First-principles data

- FeB-type HfSi (space group Pnma): PET-OMATPES (a learned potential that was trained on r2SCAN), at its own relaxed structure and not DFT's formation energy -0.85 eV/atom [experimental value: formation enthalpy -142 kJ/mol (298 K)]
- grossite (CaAl4O7): r2SCAN+rVV10 E_coh 6.44 eV/atom
- Sc2Al (space group P6_3/mmc): DFT (PBE) unit cell dimension a 4.898 Å, length of lattice vector c 6.160 Å [experimental value: a = 4.888, c = 6.166 Å (Ni2In type, powder, X-ray diffraction)]
- ceria (CeO2) (space group Fm-3m): r2SCAN, harmonic frequency of the highest optical mode at Γ with LO–TO splitting 542 cm⁻¹ [experimental value: zone-centre LO phonon 597 cm⁻¹ (F1u mode)]
- Ca2AlNbO6 (space group P2_1/c): BLYP ε(0) 29.4 [experimental value: static permittivity 27 (ceramic, at 7.02 GHz)]
- CaTaO2N (space group Pmc21): r2SCAN meta-GGA computed lowest direct bandgap 2.05 eV [experimental value: CaTaO2N (perovskite, Pnma): band gap 2.4 eV]
- delafossite LaCuO2: HSE06+D3 (remark: the highest of several in any direction) ν_LO(Γ) 719 cm⁻¹
- Ba3Ta2Se9 (space group P21/c): vdW-DF2 formation energy -1.37 eV/atom